Calculated properties

We ran r²SCAN on Li2SrRuSi [Cmcm, #63] and found that its theoretical density is 3.08 g/cm³, its formation energy ΔEcp relative to the most competing phases is 43 meV atom⁻¹, its atomization energy per atom is 3.53 eV/atom and its DOS at the Fermi level is 0.59 per eV per atom.
When Pd2CuAg [R-3m] is calculated with r2SCAN+rVV10, the theoretical density is 11.04 g/cm³, the formation energy ΔEcp relative to the most competing phases is 28 meV atom⁻¹, the atomization energy per atom is 4.12 eV/atom and the DOS at the Fermi level is 0.46 per eV per atom.